[r²SCAN] InGaZnO4 in the amorphous state, In atom (bonded to 6 O; 3.50 Å from the defect) at an O vacancy (charge +2; the missing O was bonded to 2 In and 2 Ga; nearest metals In at 2.2 Å, Ga at 2.3 Å, Ga at 2.4 Å, In at 2.7 Å and Ga at 3.3 Å) (remark: such values missed their lab check, which had only other elements; a learned potential made the glass): ¹¹⁵In C_Q = 180 MHz, asymmetry parameter of the nuclear quadrupole interaction = 0.70
[rev-vdW-DF2] PF3 adlayer on the Rh(100) surface, A = 1.16 nm²: φ (coverage 3.4 nm⁻²) = 5.74 eV, Bader net charge per adsorbed species (mean) at 3.4/nm² = 0.07 e, φ (coverage 4.3 nm⁻²) = 5.78 eV, Bader net charge per adsorbed species (mean) at 4.3/nm² = 0.06 e, φ (coverage 5.2 nm⁻²) = 5.79 eV, Bader net charge per adsorbed species (mean) at 5.2/nm² = 0.06 e